Q: What does r2SCAN+rVV10 with HSE06 band edges give for a cubic YPt2(100)/cubic potassium oxide (111) stack (remark: this method failed a lab check: a barrier's change between two metals on one substrate)?
A: The φ_Bn is 0.46 eV and the φ_Bp is 2.76 eV.

Q: What does r²SCAN give for a crystalline HfZr/a-HfO2 stack, with 2 O/nm² at the interface (remark: a learned potential made the glass; this method failed its lab check)?
A: The effective work function (EWF) is 3.510 eV.

Q: What does r²SCAN give for amorphous Hf0.7B0.3O1.85 on monolayer MoS2 (remark: a learned potential made the glass; this method failed its lab check)?
A: The density of the dielectric is 7.058 g/cm^3 and the high-frequency dielectric constant of the insulator is 3.530.

Q: What does r²SCAN give for a crystalline HfNbC2/a-Al2O3 stack, with 2 O/nm² at the interface (remark: a learned potential made the glass)?
A: The vacuum work function of the electrode cleaved from the insulator is 5.437 eV and the unrelaxed W_ad is 3.276 J/m2.

Q: What does r²SCAN give for PdSi on InGaAs2(001)?
A: The interface energy is 0.77 J/m2.

Q: What does r²SCAN give for rhenium on InGaAs2(001)?
A: The interface energy is 1.37 J/m2.

Q: What does r2SCAN+rVV10 give for the cubic nickel monoaluminide (110)/cubic nickel oxide (100) interface?
A: The shortest nearest-neighbor distance across the interface is 1.89 Å and the interfacial dipole is 0.95 eV.

Q: What does r2SCAN with HSE06 band edges give for Ta5B6 on boron phosphide (001) (remark: this method failed its lab check)?
A: The φ_Bn is 1.36 eV and the φ_Bp is 0.59 eV.